PtNiGeSi (space group P4mm), (110) surface, 7.0 Å film
functional: DFT-LDA
remark: doubtful: it includes the strain energy of another functional's geometry
surface energy σ: 1.18 J/m^2

atokite (Pd3Sn), (111) surface, slab thickness = 9.3 Å
functional: GGA-PBE
mean nearest-neighbour distance: 2.818 Å
slab thickness d between the centres of the outermost atoms: 6.977 Å
separation of the closest pair of atoms: 2.800 Å

LiAgReI6 (space group R3, no. 146), freestanding sheet, layer number N = 1
functional: rev-vdW-DF2
total magnetic moment per atom: 0.33 μ_B/atom

HInO2(100) surface (space group Pmn2_1, no. 31), slab thickness = 9.8 Å
functional: PBE0@PBE
ionization potential: 8.17 eV

NbWSe2Te2 (space group P-6m2, no. 187), Cr_W, 1 in every 4 substituted
functional: rev-vdW-DF2
remark: doubtful
density of states within about 0.4 eV of the Fermi energy: 0.498 states/eV per atom
spin polarisation near the Fermi level: -4.35 %

NbCo2Al (space group P4/mmm, no. 123)
functional: GGA-PBE
atomic volume: 12.8 A^3/atom

Nb2AsP(100) surface (space group Imm2, no. 44), slab thickness = 6.7 Å
functional: optB88-vdW
remark: doubtful: it includes the strain energy of another functional's geometry
surface energy σ: 2.46 J/m^2

In2O3(100) surface (space group C2/m, no. 12), slab thickness = 17.4 Å
functional: PW91
electron affinity: 5.63 eV
measured: In2O3 (Ia-3): electron affinity = 4.3 eV

CdZn2S2Se(100) surface (space group Imm2, no. 44), slab thickness = 8.0 Å
functional: GGA-PBE
electron affinity: 4.03 eV

PdNi5, slab cut parallel to the (100) plane, around 8 Å thick, {110} surface in the parent cubic setting
functional: PBE+rVV10L
WF: 4.63 eV

LiAlO2 (space group P41212), (001) surface, 4.7 Å film
functional: PBE0@PBE
calculated Eg^dir: 5.873 eV

Si7Ge (space group P-43m), neutral Ge vacancy, 32-atom cell, Ge-rich
functional: PET-OMat-S (machine-learned potential)
formation enthalpy: 3.65 eV